Simulation summary

| formula | space group | system | method | remark | interstitial N–vacancy binding energy without zero-point correction (positive = attractive) [eV] | vacancy trap binding energy for the nitrogen interstitial (attraction positive, r2SCAN ZPVE included) [eV] |
|---|---|---|---|---|---|---|
| AlCV2 | P63/mmc, No. 194 | N trapped at a vacancy of Al, nitrogen with 2 Al and 2 V in its coordination shell | r2SCAN+rVV10 on rescaled r2SCAN geometries | not checked against measurements | 0.23 | 0.25 |